Formula  Space group  Theory  Result
MnFe3Si4  R3  DFT (r2SCAN)  net spin moment 0.65 Bohr magnetons per atom
Ga4 O7 Sr1  P63/m, No. 176  r2SCANh  heat of formation -2.32 eV per atom